DFT results

We ran r2SCAN+rVV10 on the reaction C3H7Cl2Si* → C3H7* + Cl2Si* at a full inhibitor layer of trichloro(propyl)silane (bound by Si(nPr)Cl3 → SiC3H7Cl2* + Cl*; 2.0 per nm²) on clean (111) facet of Cu (1.48 nm² periodic slab model) (remark: an unconfirmed saddle) and found that its q_Bader of the reacting Cu atom at the transition state is 0.07 e, its q_Bader of the reacting Si atom at the transition state is 1.57 e and its q_Bader of the reacting C atom at the transition state is -0.26 e.